Relaxed structures from a DFT study of an O vacancy near the interface of Al2O3 on As-terminated GaAs(001)

They can include metastable forms and reference structures, such as a clean host or a free molecule. Learned potentials proposed many of the starting structures, and made any amorphous part.

A reaction's end (Al56As56Ga48H5O77, charge +1), relaxed in r2SCAN:
242
Lattice="11.3358 0 0 0 11.3358 0 -0.0883 -0.3394 31.3893" pbc="T T T"
As 9.631 3.473 0.056
As 3.635 3.52 0.275
As 1.124 6.529 0.271
As 7.55 7.332 0.3
As 0.875 0.409 0.391
H 0.063 5.473 0.527
As 10.341 10.02 0.568
As 4.862 10.159 0.737
As 6.574 0.59 0.922
Ga 8.595 5.301 1.404
Ga 11.176 2.534 1.637
Ga 2.717 5.279 1.695
Ga 5.394 2.682 1.757
Ga 0.056 8.075 1.82
Ga 5.909 8.194 1.882
Ga 2.771 11.028 1.892
Ga 8.592 10.947 2.088
As 7.088 3.985 2.997
As 4.254 6.747 3.046
As 9.857 6.688 3.123
As 1.333 3.862 3.159
As 4.14 1.175 3.285
As 9.953 1.171 3.299
As 1.461 9.492 3.252
As 7.16 9.547 3.456
Ga 5.669 5.338 4.495
Ga 8.429 2.588 4.576
Ga 11.288 5.306 4.564
Ga 2.89 8.082 4.618
Ga 0.025 10.98 4.634
Ga 2.731 2.554 4.685
Ga 8.567 8.052 4.718
Ga 5.622 11.05 4.664
As 7.071 1.132 6.022
As 9.873 3.938 6.03
As 4.248 3.961 5.994
As 1.415 6.695 5.997
As 7.049 6.69 6.043
As 4.235 9.572 6.036
As 1.395 1.065 6.078
As 9.964 9.55 6.051
Ga 5.644 2.537 7.428
Ga 11.289 2.493 7.441
Ga 2.832 5.332 7.447
Ga 0.045 8.132 7.445
Ga 5.668 8.167 7.438
Ga 8.506 10.999 7.406
Ga 8.475 5.317 7.477
Ga 2.83 10.987 7.476
As 1.401 3.903 8.846
As 7.097 9.587 8.836
As 4.259 1.099 8.854
As 9.898 1.065 8.857
As 7.06 3.907 8.883
As 9.924 6.744 8.855
As 4.24 6.766 8.857
As 1.424 9.551 8.879
Ga 2.827 2.504 10.271
Ga 8.482 2.476 10.271
Ga -0.017 5.308 10.274
Ga 5.659 5.362 10.267
Ga 2.844 8.162 10.307
Ga 8.51 8.167 10.261
Ga -0.018 10.964 10.261
Ga 5.705 11.03 10.253
As 1.412 1.044 11.647
As 7.11 1.077 11.731
As 9.874 3.9 11.685
As 4.25 3.954 11.675
As 1.41 6.716 11.693
As 7.105 6.746 11.691
As 4.3 9.612 11.66
As 9.891 9.574 11.71
Ga 11.283 2.425 13.026
Ga 5.71 2.582 13.072
Ga 2.826 5.324 13.135
Ga 11.292 8.105 13.081
Ga 5.728 8.219 13.068
Ga 2.891 11.028 13.064
Ga 8.462 5.298 13.15
Ga 8.517 10.99 13.183
As 4.269 1.22 14.443
As 1.375 3.788 14.419
As 1.431 9.56 14.38
As 4.309 6.835 14.479
As 9.934 1.093 14.58
As 7.047 3.92 14.65
As 9.896 6.689 14.555
As 7.061 9.589 14.616
Ga 5.658 -0.151 15.873
Ga 11.24 5.077 15.865
Ga 2.83 8.221 15.865
Ga 0.163 11.035 15.862
Ga 2.823 2.533 15.965
Ga 5.498 5.335 16.004
Ga 8.549 8.187 16.006
Ga 8.542 2.509 16.068
As 1.924 6.118 16.977
As 10.513 9.168 17.053
As 3.723 10.226 17.132
As 1.902 0.649 17.383
As 3.701 4.39 17.422
As 7.085 1.033 17.486
As 10.144 3.658 17.497
As 7.074 6.72 17.496
H 6.054 2.134 17.745
H 1.437 6.346 18.395
Al 8.759 5.302 18.601
Al 9.727 9.665 19.15
Al 4.282 10.295 19.469
O 9.788 6.21 19.749
Al 6.356 7.409 19.701
O 8.245 10.083 19.946
O 5.061 8.757 20.007
H 0.374 10.751 19.991
O 5.344 0.326 20.08
O 8.225 4.39 20.151
O 2.151 7.558 20.236
O 10.739 8.614 20.193
O 2.654 10.336 20.222
Al 7.24 0.132 20.284
O 2.786 2.053 20.259
Al 1.592 0.629 20.356
O 5.495 3.301 20.418
O 5.073 6.3 20.441
Al 1.17 9.187 20.353
O 8.218 1.619 20.498
O 0.305 1.962 20.504
Al 4.488 1.834 20.582
O 0.349 4.643 20.626
Al 3.888 7.608 20.679
Al 7.262 3.112 20.791
O 2.823 4.731 20.839
Al 1.516 5.944 20.79
O 7.683 7.721 20.826
Al 1.538 3.288 20.944
Al 9.899 4.773 20.938
Al 9.523 7.431 21.037
Al 10.001 1.646 21.124
Al 4.58 4.735 21.139
Al 7.735 9.156 21.939
O 10.186 0.179 21.992
O 9.727 3.219 22.011
O 0.981 9.163 22.145
O 7.214 10.877 22.101
O 9.69 6.021 22.228
O 1.788 0.687 22.252
O 4.441 1.701 22.349
O 9.433 8.808 22.332
O 3.686 7.769 22.414
O 1.258 6.416 22.509
Al 10.755 9.984 22.522
O 7.038 2.903 22.574
O 1.425 3.453 22.902
O 4.857 4.538 22.852
Al 3.397 0.426 23.018
Al 1.994 7.977 22.983
O 4.134 10.273 23.01
O 6.596 8.498 23.218
Al 4.856 8.799 23.309
Al 5.477 2.626 23.444
Al 8.615 3.019 23.372
Al 1.306 1.797 23.591
Al 7.517 0.183 23.733
Al 1.276 5.085 23.706
Al 9.491 5.897 23.958
O 8.739 1.446 24.078
O 11.118 10.375 24.239
O 6.068 0.95 24.386
O 8.488 4.429 24.386
O 2.725 1.145 24.5
O 8.678 7.342 24.516
Al 4.574 5.045 24.592
O 2.739 5.606 24.579
O 8.618 10.391 24.645
O -0.053 1.73 24.68
O 11.076 5.373 24.674
O 1.99 8.504 24.651
Al 9.988 0.373 24.824
O 4.941 3.31 24.946
Al 6.661 7.631 24.872
O 6.261 5.894 25.033
O 4.845 8.195 24.962
Al 9.044 8.83 25.402
Al 0.734 9.523 25.422
Al 7.48 4.849 25.847
Al 3.43 9.023 25.827
Al 5.628 0.365 26.018
O 4.255 10.595 25.958
Al 2.866 0.557 26.188
O 7.49 8.502 26.303
O 10.684 8.75 26.312
Al 2.714 6.032 26.378
O 1.904 10.351 26.377
Al -0.002 1.984 26.482
O 4.125 5.028 26.482
Al 10.811 5.12 26.52
O 10.262 0.523 26.615
O 8.965 5.597 26.609
Al 4.715 3.378 26.729
O 4.464 1.515 26.846
O 1.726 1.872 26.846
O 7.007 0.073 26.961
O 10.599 3.464 26.982
O 6.535 3.806 26.975
O 1.129 5.608 26.973
O 3.119 7.688 26.968
Al 7.665 8.388 28.029
Al 11.084 8.677 28.15
Al 10.32 0.309 28.395
O 3.727 3.147 28.432
Al 8.814 5.644 28.393
O 7.398 6.715 28.498
Al 1.774 2.383 28.595
O 10.538 5.519 28.649
O 9.367 8.6 28.638
Al 6.934 0.135 28.682
O 11.216 1.777 28.731
O 1.023 7.621 28.698
O 0.195 10.332 28.687
Al 4.441 1.389 28.768
Al 6.8 3.563 28.755
Al 2.952 7.707 28.77
O 8.469 4.013 28.889
Al 1.039 5.745 28.92
O 5.133 -0.247 28.989
O 6.221 1.926 29.017
O 2.666 0.882 29.087
Al 10.545 3.538 29.099
O 2.905 5.898 29.075
O 8.78 -0.012 29.186
O 1.06 3.903 29.158
O 4.836 7.776 29.284
O 7.062 9.521 29.257
O 5.647 4.848 29.404
O 2.948 9.424 29.379
Al 3.89 4.489 29.647
Al 1.759 10.738 29.584
Al 4.775 9.535 29.739
Al 6.091 6.555 29.757
Al 8.75 9.682 30.026
H 6.853 0.426 30.853

A reaction's end (Al56As56Ga48H5O77, charge +1), relaxed in r2SCAN:
242
Lattice="11.3358 0 0 0 11.3358 0 -0.0883 -0.3394 31.3893" pbc="T T T"
As 9.631 3.463 0.048
As 3.648 3.52 0.264
As 1.127 6.52 0.271
As 7.546 7.304 0.318
As 0.881 0.399 0.385
H 0.062 5.462 0.509
As 10.334 10.018 0.555
As 4.863 10.146 0.739
As 6.573 0.579 0.927
Ga 8.58 5.272 1.407
Ga 11.166 2.509 1.632
Ga 2.709 5.258 1.699
Ga 5.386 2.667 1.764
Ga 0.042 8.055 1.818
Ga 5.9 8.167 1.885
Ga 2.764 11.007 1.894
Ga 8.583 10.925 2.09
As 7.081 3.956 3.016
As 4.242 6.722 3.06
As 9.847 6.662 3.13
As 1.324 3.834 3.163
As 9.945 1.145 3.308
As 4.132 1.151 3.294
As 1.448 9.469 3.258
As 7.15 9.521 3.462
Ga 5.654 5.307 4.51
Ga 8.415 2.551 4.591
Ga 11.276 5.274 4.571
Ga 2.871 8.051 4.629
Ga 0.009 10.948 4.647
Ga 2.716 2.523 4.695
Ga 8.553 8.02 4.728
Ga 5.61 11.018 4.675
As 7.057 1.094 6.043
As 4.233 3.925 6.015
As 9.86 3.902 6.045
As 1.4 6.658 6.016
As 1.381 1.03 6.095
As 7.035 6.656 6.061
As 4.22 9.537 6.051
As 9.949 9.513 6.072
Ga 8.486 10.957 7.432
Ga 5.625 2.495 7.451
Ga 11.27 2.451 7.46
Ga 2.813 5.29 7.469
Ga 8.456 5.275 7.494
Ga 0.025 8.088 7.468
Ga 5.648 8.126 7.457
Ga 2.811 10.946 7.494
As 9.88 1.023 8.886
As 4.24 1.052 8.882
As 1.381 3.854 8.873
As 7.044 3.863 8.91
As 4.224 6.722 8.884
As 9.904 6.692 8.883
As 1.407 9.508 8.904
As 7.075 9.541 8.866
Ga 2.801 2.449 10.3
Ga 8.459 2.429 10.305
Ga 11.291 5.247 10.306
Ga 5.64 5.314 10.297
Ga 2.824 8.114 10.334
Ga 8.488 8.114 10.287
Ga 11.295 10.914 10.288
Ga 5.676 10.977 10.287
As 1.388 0.986 11.688
As 9.854 3.836 11.74
As 4.225 3.9 11.703
As 1.38 6.665 11.715
As 7.088 6.694 11.729
As 9.869 9.518 11.74
As 4.271 9.56 11.707
As 7.088 1.021 11.764
Ga 11.255 2.342 13.086
Ga 5.679 2.52 13.1
Ga 11.265 8.046 13.113
Ga 5.711 8.167 13.109
Ga 2.847 10.962 13.121
Ga 8.445 5.25 13.198
Ga 2.789 5.267 13.152
Ga 8.492 10.927 13.216
As 4.24 1.157 14.485
As 1.344 3.735 14.455
As 4.272 6.773 14.494
As 1.392 9.477 14.451
As 9.881 6.65 14.611
As 9.924 0.974 14.651
As 7.024 3.852 14.674
As 7.051 9.53 14.669
Ga 11.21 5.016 15.911
Ga 2.819 8.148 15.915
Ga 5.625 11.118 15.92
Ga 2.792 2.477 15.994
Ga 5.452 5.263 16.002
Ga 0.118 10.874 15.986
Ga 8.52 2.427 16.082
Ga 8.518 8.112 16.084
As 1.917 6.038 17.025
As 3.693 10.164 17.188
As 10.366 9.118 17.331
As 1.857 0.601 17.432
As 3.691 4.314 17.448
As 7.048 0.993 17.529
As 10.092 3.591 17.521
As 6.984 6.67 17.473
H 6.026 2.107 17.763
H 1.496 6.265 18.472
Al 8.623 5.209 18.555
H 11.11 7.438 19.355
Al 9.993 10.222 19.351
Al 4.278 10.302 19.518
O 9.61 6.182 19.65
Al 6.413 7.427 19.692
O 8.344 10.195 20.017
O 5.316 0.361 20.085
O 8.175 4.354 20.136
O 5.143 8.802 20.061
O 2.769 2.166 20.245
O 2.416 7.651 20.212
O 2.6 10.465 20.195
Al 7.227 0.185 20.282
Al 1.603 0.743 20.325
O 0.03 7.642 20.28
Al 1.306 9.141 20.34
O 5.472 3.324 20.417
O 8.229 1.644 20.538
O 0.285 2.01 20.532
O 5.187 6.294 20.465
Al 4.461 1.874 20.576
O 0.316 4.736 20.598
Al 1.413 6.161 20.726
Al 7.226 3.112 20.822
O 2.782 4.874 20.8
Al 4.047 7.598 20.768
O 7.726 7.779 20.801
Al 1.537 3.433 20.921
Al 9.861 4.76 20.885
Al 9.512 7.358 20.999
Al 4.54 4.766 21.125
Al 10.002 1.682 21.21
Al 7.852 9.268 21.833
O 9.71 3.266 22.027
O 9.624 8.896 22.029
O 1.104 9.186 22.122
O 7.224 10.946 22.098
O 1.797 0.716 22.218
O 9.662 6.007 22.183
O 10.205 0.357 22.322
O 4.422 1.731 22.337
Al 10.917 10.09 22.438
O 1.31 6.494 22.511
O 3.814 7.753 22.492
O 7.021 2.945 22.594
O 4.825 4.552 22.838
O 1.465 3.521 22.86
O 4.152 10.286 22.916
Al 3.404 0.433 22.996
Al 2.105 8.008 23.001
O 6.706 8.578 23.179
Al 4.965 8.874 23.3
Al 5.456 2.651 23.439
Al 8.597 3.07 23.394
Al 1.346 1.863 23.534
Al 7.525 0.23 23.741
Al 1.323 5.15 23.67
Al 9.536 5.931 23.924
O 8.692 1.528 24.156
O 11.189 10.337 24.204
O 6.044 0.97 24.359
O 8.51 4.495 24.38
O 8.786 7.427 24.431
O 2.734 1.17 24.468
Al 10.054 0.414 24.626
O -0.024 1.796 24.595
Al 4.602 5.09 24.578
O 11.115 5.412 24.641
O 2.771 5.655 24.577
O 8.676 10.416 24.552
O 2.081 8.558 24.661
Al 6.752 7.693 24.828
O 4.964 3.354 24.944
O 6.306 5.957 25.002
O 4.96 8.292 24.963
Al 9.134 8.893 25.364
Al 0.794 9.552 25.427
Al 7.506 4.904 25.837
Al 3.503 9.044 25.82
O 4.256 10.643 25.915
Al 5.627 0.403 25.994
Al 2.868 0.596 26.166
O 7.593 8.527 26.271
O 10.745 8.771 26.306
Al 0.004 2.022 26.39
Al 2.743 6.063 26.374
O 1.918 10.403 26.406
O 10.313 0.54 26.505
O 4.165 5.076 26.473
Al 10.84 5.154 26.486
O 8.997 5.657 26.592
Al 4.739 3.42 26.725
O 4.473 1.55 26.828
O 1.729 1.921 26.802
O 7.005 0.078 26.922
O 10.617 3.497 26.93
O 6.565 3.853 26.961
O 1.154 5.641 26.961
O 3.168 7.717 26.962
Al 7.715 8.415 28.003
Al 11.124 8.699 28.133
Al 10.343 0.338 28.287
O 3.761 3.18 28.416
Al 8.844 5.678 28.377
O 7.426 6.748 28.49
Al 6.951 0.156 28.644
Al 1.75 2.397 28.557
O 10.562 5.54 28.645
O 9.41 8.619 28.625
Al 4.453 1.419 28.747
O 11.216 1.802 28.696
Al 6.83 3.588 28.738
O 1.056 7.641 28.694
O 0.204 10.363 28.664
Al 2.978 7.729 28.765
O 8.504 4.039 28.864
Al 1.061 5.762 28.91
O 5.148 -0.221 28.981
O 6.248 1.947 28.985
O 8.812 0.031 29.111
O 2.669 0.915 29.055
Al 10.548 3.559 29.08
O 1.069 3.92 29.141
O 2.928 5.918 29.073
O 7.111 9.556 29.227
O 4.857 7.808 29.283
O 5.675 4.871 29.393
O 2.96 9.452 29.368
Al 3.917 4.507 29.641
Al 1.767 10.767 29.556
Al 6.114 6.581 29.747
Al 4.777 9.566 29.737
Al 8.804 9.749 29.969
H 6.863 0.409 30.858

A reaction's end (Al56As56Ga48H5O77, charge +1), relaxed in HSE06:
242
Lattice="11.3358 0 0 0 11.3358 0 -0.0883 -0.3394 31.3893" pbc="T T T"
As 9.626 3.472 0.03
As 3.622 3.511 0.264
As 1.106 6.506 0.253
As 7.562 7.357 0.287
As 0.866 0.405 0.384
H 0.047 5.454 0.532
As 10.348 10.031 0.561
As 4.866 10.164 0.737
As 6.569 0.583 0.914
Ga 8.6 5.311 1.379
Ga 11.176 2.548 1.62
Ga 5.395 2.688 1.742
Ga 2.719 5.282 1.68
Ga 0.056 8.074 1.797
Ga 5.911 8.193 1.873
Ga 2.768 11.03 1.883
Ga 8.591 10.949 2.08
As 7.092 3.992 2.976
As 4.253 6.749 3.033
As 1.335 3.866 3.146
As 9.857 6.691 3.107
As 1.457 9.491 3.236
As 4.142 1.178 3.27
As 9.957 1.178 3.283
As 7.158 9.55 3.447
Ga 5.67 5.339 4.483
Ga 8.427 2.593 4.561
Ga 11.287 5.309 4.552
Ga 2.89 8.085 4.608
Ga 0.024 10.983 4.62
Ga 2.731 2.555 4.676
Ga 8.568 8.053 4.708
Ga 5.62 11.055 4.653
As 7.071 1.137 6.011
As 9.871 3.941 6.021
As 4.249 3.964 5.984
As 1.414 6.699 5.988
As 7.048 6.692 6.034
As 4.234 9.576 6.027
As 9.964 9.554 6.042
As 1.394 1.066 6.069
Ga 5.644 2.54 7.423
Ga 11.288 2.497 7.434
Ga 2.831 5.335 7.44
Ga 0.045 8.136 7.44
Ga 5.667 8.17 7.431
Ga 8.505 11.004 7.398
Ga 8.475 5.32 7.473
Ga 2.829 10.99 7.471
As 1.4 3.906 8.842
As 7.097 9.591 8.832
As 4.258 1.103 8.851
As 9.897 1.068 8.853
As 7.059 3.91 8.881
As 9.924 6.748 8.852
As 4.239 6.77 8.853
As 1.423 9.555 8.878
Ga 2.825 2.509 10.271
Ga 8.481 2.478 10.272
Ga -0.016 5.312 10.274
Ga 5.657 5.366 10.267
Ga 2.844 8.165 10.308
Ga 8.51 8.172 10.26
Ga -0.02 10.969 10.261
Ga 5.705 11.034 10.252
As 1.411 1.049 11.649
As 7.108 1.08 11.736
As 9.874 3.902 11.688
As 4.248 3.958 11.679
As 1.41 6.72 11.697
As 7.107 6.75 11.692
As 4.301 9.616 11.662
As 9.889 9.579 11.713
Ga 11.283 2.428 13.034
Ga 5.709 2.586 13.078
Ga 2.826 5.328 13.143
Ga 11.29 8.11 13.086
Ga 5.732 8.225 13.071
Ga 2.891 11.033 13.067
Ga 8.461 5.3 13.152
Ga 8.517 10.994 13.191
As 1.373 3.795 14.431
As 1.429 9.57 14.384
As 4.264 1.225 14.453
As 4.311 6.843 14.482
As 9.931 1.099 14.595
As 9.892 6.693 14.558
As 7.063 9.593 14.63
As 7.047 3.925 14.657
Ga 5.655 -0.146 15.883
Ga 11.233 5.086 15.874
Ga 2.823 8.224 15.865
Ga 0.157 11.036 15.875
Ga 2.819 2.538 15.977
Ga 5.499 5.343 16.007
Ga 8.553 8.189 16.018
Ga 8.538 2.518 16.085
As 1.93 6.122 16.969
As 10.549 9.135 17.052
As 3.707 10.238 17.133
As 1.903 0.646 17.398
As 3.694 4.408 17.421
As 7.068 1.049 17.503
As 10.149 3.661 17.512
As 7.076 6.718 17.508
H 6.036 2.152 17.746
H 1.473 6.389 18.386
Al 8.757 5.299 18.612
Al 9.738 9.651 19.139
Al 4.273 10.291 19.471
Al 6.348 7.411 19.71
O 9.778 6.209 19.764
O 8.263 10.102 19.908
O 5.044 8.747 20
H 0.366 10.75 19.999
O 5.34 0.318 20.084
O 8.225 4.385 20.159
O 10.738 8.61 20.201
O 2.645 10.329 20.224
Al 7.25 0.129 20.271
O 2.786 2.052 20.269
O 2.145 7.547 20.255
Al 1.594 0.629 20.362
O 5.496 3.294 20.428
Al 1.166 9.182 20.365
O 8.223 1.615 20.505
O 0.306 1.96 20.514
O 5.069 6.297 20.458
Al 4.489 1.827 20.589
O 0.349 4.644 20.642
Al 3.882 7.603 20.689
Al 7.267 3.105 20.796
Al 1.519 5.935 20.818
O 7.674 7.74 20.833
O 2.822 4.724 20.856
Al 9.895 4.775 20.948
Al 1.535 3.283 20.96
Al 9.516 7.433 21.045
Al 10.002 1.644 21.135
Al 4.579 4.728 21.148
O 10.19 0.185 22.011
O 9.722 3.218 22.014
Al 7.731 9.146 21.969
O 7.225 10.866 22.094
O 9.684 6.022 22.238
O 0.976 9.158 22.153
O 1.793 0.689 22.256
O 9.431 8.807 22.336
O 4.443 1.696 22.353
O 3.686 7.772 22.422
O 1.26 6.412 22.53
Al 10.752 9.984 22.522
O 7.039 2.897 22.576
O 1.42 3.449 22.914
O 4.857 4.523 22.859
Al 3.398 0.425 23.023
Al 1.994 7.976 22.987
O 4.126 10.27 23.015
O 6.589 8.498 23.236
Al 4.85 8.801 23.323
Al 5.477 2.629 23.44
Al 8.612 3.017 23.373
Al 1.306 1.792 23.595
Al 7.524 0.185 23.725
Al 1.272 5.079 23.721
Al 9.488 5.892 23.969
O 8.742 1.446 24.08
O 11.114 10.366 24.242
O 6.074 0.941 24.38
O 8.479 4.426 24.384
O 2.723 1.143 24.501
O 8.68 7.341 24.522
Al 4.573 5.033 24.599
O 2.74 5.594 24.586
O 8.62 10.392 24.64
O -0.048 1.721 24.686
O 11.071 5.363 24.684
O 1.988 8.502 24.652
Al 9.991 0.371 24.821
O 4.956 3.305 24.95
Al 6.657 7.632 24.884
O 6.257 5.896 25.036
O 4.845 8.2 24.973
Al 9.046 8.832 25.398
Al 0.733 9.52 25.422
Al 7.473 4.847 25.844
Al 3.423 9.027 25.83
Al 5.626 0.364 26.011
O 4.251 10.598 25.954
Al 2.868 0.551 26.184
O 7.499 8.502 26.304
O 10.685 8.751 26.313
Al 2.717 6.026 26.381
O 1.911 10.342 26.371
Al 0.001 1.971 26.489
O 4.124 5.018 26.476
Al 10.81 5.11 26.534
O 10.264 0.518 26.614
O 8.96 5.581 26.603
Al 4.72 3.372 26.73
O 4.463 1.512 26.841
O 1.729 1.859 26.847
O 6.998 0.072 26.956
O 10.605 3.452 26.991
O 6.532 3.809 26.977
O 1.132 5.602 26.969
O 3.119 7.684 26.965
Al 7.676 8.385 28.029
Al 11.086 8.675 28.148
Al 10.322 0.302 28.392
O 3.738 3.143 28.425
Al 8.809 5.631 28.384
O 7.404 6.714 28.492
Al 1.778 2.373 28.592
O 10.538 5.51 28.622
O 9.373 8.598 28.639
Al 6.931 0.128 28.673
O 11.226 1.766 28.724
O 1.022 7.616 28.693
O 0.197 10.327 28.684
Al 4.445 1.385 28.759
Al 6.791 3.563 28.755
Al 2.95 7.704 28.765
O 8.456 4.014 28.892
Al 1.042 5.74 28.911
O 5.135 -0.251 28.989
O 6.22 1.923 29.01
O 2.672 0.879 29.087
Al 10.56 3.53 29.083
O 1.068 3.896 29.145
O 2.905 5.897 29.069
O 8.781 -0.015 29.177
O 7.071 9.521 29.246
O 4.833 7.778 29.285
O 5.645 4.853 29.409
O 2.944 9.42 29.38
Al 3.889 4.486 29.64
Al 1.76 10.737 29.581
Al 4.768 9.534 29.739
Al 6.093 6.561 29.752
Al 8.751 9.683 30.019
H 6.851 0.419 30.846

A reaction's end (Al56As56Ga48H5O77, charge +1), relaxed in HSE06:
242
Lattice="11.3358 0 0 0 11.3358 0 -0.0883 -0.3394 31.3893" pbc="T T T"
As 9.63 3.465 0.02
As 3.637 3.514 0.252
As 1.109 6.498 0.251
As 7.561 7.33 0.304
As 0.873 0.396 0.38
H 0.045 5.444 0.508
As 10.342 10.03 0.549
As 4.866 10.151 0.738
As 6.566 0.573 0.921
Ga 8.584 5.282 1.381
Ga 11.165 2.521 1.615
Ga 5.386 2.673 1.75
Ga 2.71 5.262 1.683
Ga 0.042 8.054 1.795
Ga 5.902 8.164 1.875
Ga 2.761 11.009 1.886
Ga 8.582 10.928 2.082
As 7.084 3.964 2.996
As 4.24 6.724 3.047
As 1.324 3.838 3.15
As 9.845 6.665 3.113
As 1.443 9.468 3.242
As 4.133 1.154 3.279
As 9.947 1.153 3.293
As 7.147 9.524 3.452
Ga 5.654 5.308 4.498
Ga 8.413 2.557 4.577
Ga 11.273 5.278 4.559
Ga 2.87 8.054 4.619
Ga 0.007 10.951 4.633
Ga 2.715 2.524 4.686
Ga 8.552 8.022 4.717
Ga 5.607 11.022 4.664
As 7.055 1.099 6.034
As 4.232 3.928 6.006
As 9.858 3.906 6.037
As 1.397 6.662 6.007
As 4.218 9.541 6.043
As 1.378 1.032 6.087
As 7.033 6.658 6.052
As 9.947 9.518 6.063
Ga 5.623 2.498 7.446
Ga 8.482 10.961 7.425
Ga 11.267 2.455 7.454
Ga 2.81 5.293 7.463
Ga 8.454 5.278 7.489
Ga 0.023 8.092 7.462
Ga 5.646 8.129 7.45
Ga 2.809 10.949 7.489
As 9.876 1.026 8.884
As 4.237 1.055 8.88
As 1.378 3.858 8.87
As 7.041 3.866 8.908
As 4.221 6.725 8.881
As 9.902 6.696 8.881
As 1.404 9.511 8.903
As 7.072 9.544 8.864
Ga 8.456 2.431 10.306
Ga 2.798 2.453 10.301
Ga 5.636 5.317 10.297
Ga 11.289 5.251 10.307
Ga 2.821 8.117 10.335
Ga 8.485 8.117 10.287
Ga 11.292 10.918 10.289
Ga 5.673 10.98 10.287
As 1.385 0.989 11.692
As 9.851 3.839 11.743
As 4.222 3.903 11.707
As 1.378 6.669 11.721
As 7.086 6.697 11.732
As 9.865 9.523 11.744
As 4.267 9.563 11.711
As 7.084 1.022 11.769
Ga 11.251 2.344 13.093
Ga 5.676 2.522 13.106
Ga 11.261 8.05 13.119
Ga 5.71 8.171 13.113
Ga 2.843 10.965 13.127
Ga 2.787 5.271 13.16
Ga 8.441 5.252 13.203
Ga 8.488 10.93 13.225
As 4.234 1.16 14.496
As 1.341 3.74 14.464
As 4.269 6.78 14.501
As 1.386 9.484 14.46
As 9.875 6.655 14.619
As 9.92 0.978 14.665
As 7.02 3.854 14.684
As 7.047 9.532 14.682
Ga 11.202 5.021 15.917
Ga 2.809 8.149 15.921
Ga 5.619 11.12 15.932
Ga 2.786 2.48 16.004
Ga 5.449 5.268 16.008
Ga 0.108 10.875 16.004
Ga 8.516 2.431 16.098
Ga 8.515 8.114 16.099
As 1.921 6.036 17.021
As 3.674 10.175 17.193
As 10.38 9.098 17.343
As 1.858 0.596 17.445
As 7.037 1 17.545
As 10.097 3.592 17.535
As 3.681 4.324 17.45
As 6.985 6.664 17.485
H 6.015 2.114 17.776
H 1.512 6.288 18.464
Al 8.624 5.205 18.565
H 11.103 7.427 19.371
Al 9.997 10.2 19.366
Al 4.267 10.297 19.523
O 9.603 6.178 19.666
Al 6.404 7.422 19.702
O 8.346 10.196 20.015
O 5.309 0.354 20.09
O 8.176 4.347 20.142
O 5.127 8.791 20.057
O 2.405 7.642 20.227
O 2.587 10.459 20.199
Al 7.23 0.183 20.276
Al 1.609 0.744 20.337
O 2.77 2.165 20.256
O 0.024 7.631 20.292
Al 1.296 9.133 20.349
O 5.472 3.317 20.426
O 8.233 1.639 20.541
O 0.287 2.003 20.538
O 5.178 6.289 20.476
Al 4.462 1.867 20.585
O 0.314 4.732 20.612
Al 1.406 6.156 20.749
Al 7.229 3.105 20.825
O 2.776 4.869 20.816
Al 4.038 7.592 20.774
O 7.717 7.781 20.807
Al 1.533 3.429 20.936
Al 9.857 4.758 20.893
Al 9.502 7.351 21.012
Al 4.535 4.758 21.132
Al 10.003 1.68 21.217
Al 7.848 9.268 21.836
O 9.706 3.262 22.029
O 9.617 8.894 22.028
O 1.096 9.182 22.128
O 7.228 10.943 22.095
O 1.802 0.719 22.224
O 9.655 6.001 22.195
O 10.21 0.352 22.322
O 4.426 1.725 22.343
Al 10.91 10.085 22.441
O 1.309 6.492 22.528
O 3.812 7.756 22.496
O 7.022 2.938 22.593
O 4.824 4.537 22.844
O 1.456 3.517 22.872
O 4.138 10.282 22.928
Al 3.405 0.434 23.003
Al 2.105 8.009 23.003
O 6.702 8.583 23.184
Al 4.962 8.877 23.306
Al 5.458 2.653 23.437
Al 8.595 3.066 23.393
Al 1.345 1.859 23.541
Al 7.531 0.231 23.736
Al 1.318 5.146 23.682
Al 9.531 5.924 23.937
O 8.697 1.525 24.152
O 11.182 10.328 24.206
O 6.051 0.964 24.357
O 8.499 4.49 24.378
O 8.785 7.425 24.434
O 2.734 1.172 24.47
Al 10.056 0.411 24.629
O -0.019 1.786 24.607
Al 4.601 5.08 24.581
O 2.772 5.645 24.579
O 8.678 10.418 24.551
O 11.11 5.403 24.652
O 2.078 8.554 24.661
Al 6.751 7.696 24.83
O 4.982 3.352 24.947
O 6.301 5.961 25.001
O 4.961 8.301 24.967
Al 9.136 8.894 25.359
Al 0.793 9.548 25.424
Al 7.496 4.904 25.832
Al 3.497 9.05 25.817
O 4.255 10.647 25.916
Al 5.627 0.404 25.991
Al 2.871 0.591 26.163
O 7.6 8.527 26.269
O 10.746 8.771 26.304
Al 0.007 2.01 26.403
Al 2.748 6.061 26.372
O 1.927 10.394 26.394
O 10.314 0.535 26.507
O 4.163 5.067 26.465
Al 10.841 5.148 26.502
O 8.99 5.642 26.581
Al 4.745 3.417 26.725
O 4.474 1.55 26.825
O 1.733 1.91 26.803
O 6.999 0.079 26.92
O 10.623 3.487 26.943
O 6.561 3.858 26.963
O 1.161 5.636 26.955
O 3.171 7.716 26.956
Al 7.725 8.415 27.999
Al 11.127 8.697 28.13
Al 10.346 0.33 28.286
O 3.77 3.178 28.41
Al 8.838 5.668 28.363
O 7.432 6.75 28.483
Al 6.951 0.151 28.637
Al 1.759 2.391 28.553
O 10.563 5.536 28.607
O 9.416 8.619 28.623
Al 4.46 1.418 28.74
O 11.227 1.792 28.685
Al 6.823 3.591 28.737
O 1.058 7.638 28.686
O 0.209 10.358 28.66
Al 2.978 7.728 28.756
O 8.494 4.042 28.863
Al 1.066 5.758 28.897
O 5.152 -0.222 28.983
O 6.248 1.947 28.979
O 8.814 0.028 29.105
O 2.676 0.913 29.053
Al 10.561 3.552 29.054
O 1.074 3.916 29.126
O 2.93 5.918 29.066
O 7.12 9.556 29.216
O 4.856 7.811 29.281
O 5.675 4.878 29.398
O 2.957 9.45 29.366
Al 3.918 4.507 29.634
Al 1.769 10.768 29.552
Al 6.118 6.589 29.741
Al 4.77 9.566 29.736
Al 8.805 9.747 29.963
H 6.855 0.404 30.853
